| Compound | System | Theory | Remark | Result |
|---|---|---|---|---|
| TiN(100) (clean surface) | Si atom (bonded to 3 H and N, and to N of the surface) of intact adsorbed SiH3(NMe2), coverage 0.86 per nm² | r²SCAN+rVV10 | - | min. Si-H bond distance 1.52 angstrom; maximum bond distance r_max(Si–H) 1.63 angstrom; Si–N bond length 1.80 angstrom; Si–N bond length to the surface 1.75 angstrom; vertical distance above the highest heavy atom of the adsorbate-free surface 1.7 angstrom |
| bare (-111) surface of monoclinic ZrO2 | Si atom (bonded to 3 H and Si) of intact adsorbed Si2H6, coverage 0.75 per nm² | r²SCAN+rVV10 | at best metastable, as a reacted form is lower | min. Si-H bond distance 1.49 angstrom; maximum bond distance r_max(Si–H) 1.52 angstrom; Si–Si bond length 2.40 angstrom; vertical distance above the highest heavy atom of the adsorbate-free surface 2.0 angstrom |
| GaN(10-10) (clean surface) | Si atom (in H4Si2; bonded to 2 H and Si, and to N of the surface; one of 2 alike) of reacted Si2H6 (split into H4Si2 (on N) and 2 × H (on Ga)), coverage 1.01 per nm² | r²SCAN+rVV10 | other products may be lower | min. Si-H bond distance 1.48 angstrom; maximum bond distance r_max(Si–H) 1.55 angstrom; Si–Si bond length 2.39 angstrom; Si–N bond length to the surface 1.74 angstrom; vertical distance above the highest heavy atom of the adsorbate-free surface 1.6 angstrom |
| adsorbate-free β-Si3N4(0001) | Si atom (in SiH2; bonded to 2 H, and to N and Si of the surface) of reacted Si2H6 (split into SiH2 (on N and Si), H (on Si) and SiH3 (on N and Si)), coverage 0.67 per nm² | r²SCAN+rVV10 | the surface is metastable, as it has a lower form; other products may be lower | min. Si-H bond distance 1.48 angstrom; maximum bond distance r_max(Si–H) 1.49 angstrom; Si–N bond length to the surface 1.76 angstrom; adsorbate–surface Si–Si bond length 2.36 angstrom; vertical distance above the highest heavy atom of the adsorbate-free surface 1.1 angstrom |
| bare Cu(111) | Si atom (in SiH2; bonded to 2 H, and to 3 Cu of the surface) of the adsorbed product of the step SiH2Cl* → SiH2* + Cl* (earlier: SiH2Cl2 dissociates at its bond to Cl), coverage 1.14 per nm² | r²SCAN+rVV10 | the product may have lower forms | min. Si-H bond distance 1.49 angstrom; maximum bond distance r_max(Si–H) 1.60 angstrom; shortest adsorbate–surface Si–Cu distance 2.24 angstrom; maximum Si–Cu bond distance to the substrate 2.33 angstrom; vertical distance above the highest heavy atom of the adsorbate-free surface 1.7 angstrom |
| clean anatase TiO2(101) surface | Si atom (in ClH2Si; bonded to 2 H and Cl, and to O of the surface) of reacted SiH2Cl2 (split into ClH2Si (on O and Ti) and Cl (on Ti)), coverage 0.86 per nm² | r²SCAN+rVV10 | other products may be lower | min. Si-H bond distance 1.46 angstrom; maximum bond distance r_max(Si–H) 1.47 angstrom; Si–Cl bond length 2.14 angstrom; Si–O bond length to the surface 1.64 angstrom; vertical distance above the highest heavy atom of the adsorbate-free surface 1.7 angstrom |
| Ir(111)-(2×2)-O (θ = 1/4, fcc sites) | Si atom (bonded to 3 H and Cl) of intact adsorbed SiH3Cl, coverage 0.98 per nm² | r²SCAN+rVV10 | at best metastable, as a reacted form is lower | min. Si-H bond distance 1.47 angstrom; maximum bond distance r_max(Si–H) 1.48 angstrom; Si–Cl bond length 2.11 angstrom; vertical distance above the highest heavy atom of the adsorbate-free surface 2.3 angstrom |